Calculated properties

At the Boltzmann equation in r2SCAN level, Gd₂Si₂O₇ (space group P2₁/c) shows a fractional contribution of intermode tunnelling to κ_ph at T = 300 K from the phonon Boltzmann equation in r2SCAN of 14.91 % and an average frequency-normalised phonon linewidth at 300 K (Boltzmann transport, r2SCAN) of 1.85 %.
At the Boltzmann equation in r2SCAN+rVV10 level, PdBr2 (space group Pnma) (remark: relaxed again to a volume 9% smaller than its try's) shows a fractional contribution of intermode tunnelling to κ_ph at T = 300 K from the phonon Boltzmann equation in r2SCAN of 3.58 %, a ratio of maximum to minimum directional lattice thermal conductivity at 300 K from the Boltzmann transport equation with the r2SCAN functional of 6.74, a minimum principal component of κ_ph(300 K) from the BTE at the r²SCAN level of 0.61 W/(m·K), an average frequency-normalised phonon linewidth at 300 K (Boltzmann transport, r2SCAN) of 1.78 % and an average lattice thermal conductivity at 300 K from the Boltzmann transport equation with r2SCAN of 1.86 W/(m·K).
At the Boltzmann equation in r2SCAN+rVV10 level, NiPtS2Br2 (space group P-3m1) shows a fractional contribution of intermode tunnelling to κ_ph at T = 300 K from the phonon Boltzmann equation in r2SCAN of 0.51 % and a mean relative phonon linewidth at 300 K (dispersion-corrected r2SCAN) of 0.7 %.
At the Boltzmann equation in r2SCAN+rVV10 level, SbAsTe₃ (space group C2/m) shows a fractional contribution of intermode tunnelling to κ_ph at T = 300 K from the phonon Boltzmann equation in r2SCAN of 13.35 %, a ratio of maximum to minimum directional lattice thermal conductivity at 300 K from the Boltzmann transport equation with the r2SCAN functional of 3.61, a minimum principal component of κ_ph(300 K) from the BTE at the r²SCAN level of 0.49 W/(m·K), an average frequency-normalised phonon linewidth at 300 K (Boltzmann transport, r2SCAN) of 3.25 % and an average lattice thermal conductivity at 300 K from the Boltzmann transport equation with r2SCAN of 1.06 W/(m·K).
According to Boltzmann equation in r2SCAN, LiBO₂ (space group P2₁/c) has a fractional contribution of intermode tunnelling to κ_ph at T = 300 K from the phonon Boltzmann equation in r2SCAN of 6.00 %, a ratio of maximum to minimum directional lattice thermal conductivity at 300 K from the Boltzmann transport equation with the r2SCAN functional of 3.03, a minimum principal component of κ_ph(300 K) from the BTE at the r²SCAN level of 4.70 W/(m·K), an average frequency-normalised phonon linewidth at 300 K (Boltzmann transport, r2SCAN) of 2.50 % and an isotropic average of the lattice thermal conductivity at 300 K at the r2SCAN level of 9.7 W/(m·K).
At the Boltzmann equation in r2SCAN+rVV10 level, BeSeO₄ (space group C222₁) shows a fractional contribution of intermode tunnelling to κ_ph at T = 300 K from the phonon Boltzmann equation in r2SCAN of 3.34 %, a ratio of maximum to minimum directional lattice thermal conductivity at 300 K from the Boltzmann transport equation with the r2SCAN functional of 1.35, a minimum principal component of κ_ph(300 K) from the BTE at the r²SCAN level of 6.05 W/(m·K), an average frequency-normalised phonon linewidth at 300 K (Boltzmann transport, r2SCAN) of 1.56 % and a r²SCAN+rVV10 κ_l,avg at T = 300 K of 6.9 W/(m·K).
At the Boltzmann equation in r2SCAN level, MgBe₂O₃ (space group Pnma) shows a fractional contribution of intermode tunnelling to κ_ph at T = 300 K from the phonon Boltzmann equation in r2SCAN of 1.44 %, a ratio of maximum to minimum directional lattice thermal conductivity at 300 K from the Boltzmann transport equation with the r2SCAN functional of 1.12, a minimum principal component of κ_ph(300 K) from the BTE at the r²SCAN level of 31.53 W/(m·K), an average frequency-normalised phonon linewidth at 300 K (Boltzmann transport, r2SCAN) of 0.64 % and an isotropic average of the lattice thermal conductivity at 300 K at the r2SCAN level of 33.8 W/(m·K).
According to Boltzmann equation in r2SCAN, CaBi₂O₆ (space group P3̄1m) has a fractional contribution of intermode tunnelling to κ_ph at T = 300 K from the phonon Boltzmann equation in r2SCAN of 3.03 %, a ratio of maximum to minimum directional lattice thermal conductivity at 300 K from the Boltzmann transport equation with the r2SCAN functional of 2.20, a lowest directional κ_L at 300 K (r2SCAN) of 3.70 W/(m·K), an average frequency-normalised phonon linewidth at 300 K (Boltzmann transport, r2SCAN) of 1.51 % and an average lattice thermal conductivity at 300 K from the Boltzmann transport equation with r2SCAN of 6.74 W/(m·K).
According to Boltzmann equation in r2SCAN, Rb2GaAlSn4 (space group P21) has a fractional contribution of intermode tunnelling to κ_ph at T = 300 K from the phonon Boltzmann equation in r2SCAN of 14.34 %, a ratio of maximum to minimum directional lattice thermal conductivity at 300 K from the Boltzmann transport equation with the r2SCAN functional of 1.42, a minimum principal component of κ_ph(300 K) from the BTE at the r²SCAN level of 0.71 W/(m·K), an average frequency-normalised phonon linewidth at 300 K (Boltzmann transport, r2SCAN) of 2.97 % and an average lattice thermal conductivity at 300 K from the Boltzmann transport equation with r2SCAN of 0.90 W/(m·K).
According to Boltzmann equation in r2SCAN, Cu₄CdZnO₈ (space group I4̄m2) has a fractional contribution of intermode tunnelling to κ_ph at T = 300 K from the phonon Boltzmann equation in r2SCAN of 5.69 %, a ratio of maximum to minimum directional lattice thermal conductivity at 300 K from the Boltzmann transport equation with the r2SCAN functional of 16.23, a minimum principal component of κ_ph(300 K) from the BTE at the r²SCAN level of 1.11 W/(m·K), an average frequency-normalised phonon linewidth at 300 K (Boltzmann transport, r2SCAN) of 1.69 % and an average lattice thermal conductivity at 300 K from the Boltzmann transport equation with r2SCAN of 12.33 W/(m·K).
At the Boltzmann equation in r2SCAN level, Co3AlO6 (space group I41/amd) shows a fractional contribution of intermode tunnelling to κ_ph at T = 300 K from the phonon Boltzmann equation in r2SCAN of 0.96 %, a ratio of maximum to minimum directional lattice thermal conductivity at 300 K from the Boltzmann transport equation with the r2SCAN functional of 1.40, a minimum principal component of κ_ph(300 K) from the BTE at the r²SCAN level of 48.19 W/(m·K), an average frequency-normalised phonon linewidth at 300 K (Boltzmann transport, r2SCAN) of 0.26 %, an average lattice thermal conductivity at 300 K from the Boltzmann transport equation with r2SCAN of 61.09 W/(m·K) and an isotropically averaged lattice contribution to the thermal conductivity for a crystallite size of 20 nm at 300 K (DFT, r2SCAN) of 8.3 W/(m·K).
At the Boltzmann equation in r2SCAN level, HgZnSe₂ (space group I4̄2d) shows a fractional contribution of intermode tunnelling to κ_ph at T = 300 K from the phonon Boltzmann equation in r2SCAN of 11.00 %, a ratio of maximum to minimum directional lattice thermal conductivity at 300 K from the Boltzmann transport equation with the r2SCAN functional of 1.17, a minimum principal component of κ_ph(300 K) from the BTE at the r²SCAN level of 0.99 W/(m·K), an average frequency-normalised phonon linewidth at 300 K (Boltzmann transport, r2SCAN) of 4.70 % and an average lattice thermal conductivity at 300 K from the Boltzmann transport equation with r2SCAN of 1.04 W/(m·K).
At the Boltzmann equation in r2SCAN level, NaRhGeO₄ (space group Pmmn) shows a fractional contribution of intermode tunnelling to κ_ph at T = 300 K from the phonon Boltzmann equation in r2SCAN of 4.34 %, a r2SCAN anisotropy ratio (max/min) of the lattice thermal conductivity κ_L at 300 K of 7.2, a lowest directional κ_L at 300 K (r2SCAN) of 2.17 W/(m·K), a mode-averaged phonon linewidth normalized by frequency at 300 K with the r2SCAN meta-GGA of 1.5 % and an average lattice thermal conductivity at 300 K from the Boltzmann transport equation with r2SCAN of 10.54 W/(m·K).
At the Boltzmann equation in r2SCAN+rVV10 level, SiS (space group Cmc21) shows a fractional contribution of intermode tunnelling to κ_ph at T = 300 K from the phonon Boltzmann equation in r2SCAN of 0.90 %, a ratio of maximum to minimum directional lattice thermal conductivity at 300 K from the Boltzmann transport equation with the r2SCAN functional of 15.44, a minimum principal component of κ_ph(300 K) from the BTE at the r²SCAN level of 1.39 W/(m·K), an average frequency-normalised phonon linewidth at 300 K (Boltzmann transport, r2SCAN) of 1.81 % and an average lattice thermal conductivity at 300 K from the Boltzmann transport equation with r2SCAN of 13.07 W/(m·K).
At the Boltzmann equation in r2SCAN level, PON (space group Cc) shows a fractional contribution of intermode tunnelling to κ_ph at T = 300 K from the phonon Boltzmann equation in r2SCAN of 17.00 %, a ratio of maximum to minimum directional lattice thermal conductivity at 300 K from the Boltzmann transport equation with the r2SCAN functional of 1.92, a lowest directional κ_L at 300 K (r2SCAN) of 2.40 W/(m·K), an average frequency-normalised phonon linewidth at 300 K (Boltzmann transport, r2SCAN) of 3.50 % and an average lattice thermal conductivity at 300 K from the Boltzmann transport equation with r2SCAN of 3.64 W/(m·K).
In the lab, Lu2O3 (Ia-3) shows a thermal conductivity of 12.5 W/(m K) (bixbyite, 303 K, undoped). At the Boltzmann equation in r2SCAN level, cubic Lu₂O₃ shows a fractional contribution of intermode tunnelling to κ_ph at T = 300 K from the phonon Boltzmann equation in r2SCAN of 8.00 %, a ratio of maximum to minimum directional lattice thermal conductivity at 300 K from the Boltzmann transport equation with the r2SCAN functional of 1.00, a minimum principal component of κ_ph(300 K) from the BTE at the r²SCAN level of 13.77 W/(m·K), an average frequency-normalised phonon linewidth at 300 K (Boltzmann transport, r2SCAN) of 1.30 %, an average lattice thermal conductivity at 300 K from the Boltzmann transport equation with r2SCAN of 13.77 W/(m·K) and an isotropically averaged lattice contribution to the thermal conductivity for a crystallite size of 20 nm at 300 K (DFT, r2SCAN) of 3.7 W/(m·K).
At the Boltzmann equation in r2SCAN level, Sc2WO6 (space group P42/mnm) shows a fractional contribution of intermode tunnelling to κ_ph at T = 300 K from the phonon Boltzmann equation in r2SCAN of 6.16 %, a ratio of maximum to minimum directional lattice thermal conductivity at 300 K from the Boltzmann transport equation with the r2SCAN functional of 1.09, a minimum principal component of κ_ph(300 K) from the BTE at the r²SCAN level of 9.58 W/(m·K), an average frequency-normalised phonon linewidth at 300 K (Boltzmann transport, r2SCAN) of 2.29 % and an isotropic average of the lattice thermal conductivity at 300 K at the r2SCAN level of 10.1 W/(m·K).
At the Boltzmann equation in r2SCAN level, Gd4Al4O11 (space group Pm) shows a fractional contribution of intermode tunnelling to κ_ph at T = 300 K from the phonon Boltzmann equation in r2SCAN of 9.52 % and a mode-averaged phonon linewidth normalized by frequency at 300 K with the r2SCAN meta-GGA of 2.0 %.
According to Boltzmann equation in r2SCAN+rVV10, In₂AlSb₃ (space group I4̄m2) has a fractional contribution of intermode tunnelling to κ_ph at T = 300 K from the phonon Boltzmann equation in r2SCAN of 1.00 %, a ratio of maximum to minimum directional lattice thermal conductivity at 300 K from the Boltzmann transport equation with the r2SCAN functional of 1.72, a minimum principal component of κ_ph(300 K) from the BTE at the r²SCAN level of 7.91 W/(m·K), an average frequency-normalised phonon linewidth at 300 K (Boltzmann transport, r2SCAN) of 0.80 % and a r²SCAN+rVV10 κ_l,avg at T = 300 K of 11.69 W/(m·K).
According to Boltzmann equation in r2SCAN+rVV10, Al₆Sb₄Te₃ (space group Imm2) has a fractional contribution of intermode tunnelling to κ_ph at T = 300 K from the phonon Boltzmann equation in r2SCAN of 1.07 %, a κ_L,max/κ_L,min (r2SCAN+vdW, 300 K) of 2.6, a lattice thermal conductivity along the least conductive direction at 300 K (dispersion-corrected r2SCAN) of 5.06 W/(m·K), a mean relative phonon linewidth at 300 K (dispersion-corrected r2SCAN) of 0.4 % and an average lattice thermal conductivity at 300 K from the Boltzmann transport equation with r2SCAN of 8.69 W/(m·K).
According to Boltzmann equation in r2SCAN+rVV10, Ba3CeSe7 (space group Imm2) has a fractional contribution of intermode tunnelling to κ_ph at T = 300 K from the phonon Boltzmann equation in r2SCAN of 9.55 %, a ratio of maximum to minimum directional lattice thermal conductivity at 300 K from the Boltzmann transport equation with the r2SCAN functional of 1.46, a minimum principal component of κ_ph(300 K) from the BTE at the r²SCAN level of 1.13 W/(m·K), an average frequency-normalised phonon linewidth at 300 K (Boltzmann transport, r2SCAN) of 1.91 % and an average lattice thermal conductivity at 300 K from the Boltzmann transport equation with r2SCAN of 1.36 W/(m·K).
Experiment gives CuSbTe2 (phase not stated) a thermal conductivity of 1.34 W/(m K). At the Boltzmann equation in r2SCAN+rVV10 level, CuSbTe₂ (space group C2/m) shows a fractional contribution of intermode tunnelling to κ_ph at T = 300 K from the phonon Boltzmann equation in r2SCAN of 10.67 %, a ratio of maximum to minimum directional lattice thermal conductivity at 300 K from the Boltzmann transport equation with the r2SCAN functional of 3.22, a minimum principal component of κ_ph(300 K) from the BTE at the r²SCAN level of 0.54 W/(m·K), an average frequency-normalised phonon linewidth at 300 K (Boltzmann transport, r2SCAN) of 4.31 % and an average lattice thermal conductivity at 300 K from the Boltzmann transport equation with r2SCAN of 1.21 W/(m·K).
In the lab, BeO (wurtzite, P63mc) shows a thermal conductivity of 250 W/(m K) (ceramic). At the Boltzmann equation in r2SCAN level, BeO (space group P42/mnm) shows a fractional contribution of intermode tunnelling to κ_ph at T = 300 K from the phonon Boltzmann equation in r2SCAN of 0.16 %, a ratio of maximum to minimum directional lattice thermal conductivity at 300 K from the Boltzmann transport equation with the r2SCAN functional of 1.84, a minimum principal component of κ_ph(300 K) from the BTE at the r²SCAN level of 160.80 W/(m·K), a mode-averaged phonon linewidth normalized by frequency at 300 K with the r2SCAN meta-GGA of 0.3 % and an isotropic average of the lattice thermal conductivity at 300 K at the r2SCAN level of 206.08 W/(m·K).
At the Boltzmann equation in r2SCAN level, Tm₃YO₆ (space group Ibca) shows a fractional contribution of intermode tunnelling to κ_ph at T = 300 K from the phonon Boltzmann equation in r2SCAN of 5.00 %, a ratio of maximum to minimum directional lattice thermal conductivity at 300 K from the Boltzmann transport equation with the r2SCAN functional of 1.02, a minimum principal component of κ_ph(300 K) from the BTE at the r²SCAN level of 12.18 W/(m·K), an average frequency-normalised phonon linewidth at 300 K (Boltzmann transport, r2SCAN) of 1.30 % and an isotropic average of the lattice thermal conductivity at 300 K at the r2SCAN level of 12.3 W/(m·K).